First-principles data

BiSO₃F [P2₁/m] was studied in DFT (r2SCAN), where its energy of formation equals -1.60 eV per atom.
Ag₃Cd₂BiO₆ [C2/m] (biaxial ε∥ = -3%, (010) plane) was studied in DFT-PBEsol, where its volume equals 15.2 Å³ per atom.